Computed values

trigonal Pb₃SSeTe (P3m1), (11-20) face, 8.6 Å slab | r2SCAN (remark: doubtful: it includes the strain energy of another functional's geometry) | γ_surf 0.29 J/m2
monoclinic Pt₄InSb (C2/m), (010) face, 4.0 Å slab | PET-OMAD-S (machine-learned potential) | γ_surf 1.56 J/m2
trigonal ordered Hg₀.₅Zn₀.₅S (P3m1), (11-20) face, 5.9 Å slab | PBEsol | γ_surf 0.30 J/m2
orthorhombic ordered Hf₀.₅Ti₀.₅Si₂ (F222), (110) face, 4.3 Å slab | PET-OMat-S (machine-learned potential) | γ_surf 1.79 J/m2
tetragonal PbSn₄Se₅ (I4/mmm), (100) face, 6.5 Å slab | r2SCAN (remark: doubtful: it includes the strain energy of another functional's geometry) | γ_surf 0.51 J/m2
Li2VMoO4 (C2/m), (010) surface, 4.1 Å film | PBEsol | γ_surf 1.64 J/m2
Au (Fm-3m), (111) surface, 11.8 Å film | PBEsol | γ_surf 0.95 J/m2 [experimental value: Au (fcc, Fm-3m): mean surface energy 1.4 J/m²]
TaWSi4 (Cmmm), (100) surface, 9.1 Å film | PBEsol | γ_surf 2.48 J/m2
orthorhombic CsI₃ (Pnma), (001) face, 5.0 Å slab | PBEsol | γ_surf 0.09 J/m2
trigonal CaGe₂ (P-3m1), (11-20) face, 6.1 Å slab | PBE | γ_surf 0.67 J/m2
monoclinic Mo₆C₅ (C2/m), (110) face, 13.2 Å slab | r2SCAN+SOC (remark: doubtful: it includes the strain energy of another functional's geometry) | γ_surf 1.73 J/m2
tetragonal TiTaRu₂ (P4/mmm), (110) face, 6.6 Å slab | LDA (VWN) (remark: doubtful: it includes the strain energy of another functional's geometry) | γ_surf 2.75 J/m2
tetragonal PaC₂ (I4/mmm), (001) face, 15.2 Å slab | r2SCAN+SOC (remark: doubtful: it includes the strain energy of another functional's geometry) | γ_surf 1.71 J/m2
fcc Ir (Fm-3m), (001) surface, 11.5 Å film | MEAM (force field) | γ_surf 2.91 J/m2
monoclinic Ni₃Sn₄ (C2/m), (001) face, 10.0 Å slab | PBEsol | γ_surf 1.08 J/m2
rock-salt VC (Fm-3m), (001) face, 18.5 Å slab | PBE (remark: doubtful: it includes the strain energy of another functional's geometry) | γ_surf 1.13 J/m2 [experimental value: VC (Fm-3m): mean surface energy 1.35 J/m²]